Calculated properties

r²SCAN run on B3 CaSe finished: atomic volume = 35.3 Å³/atom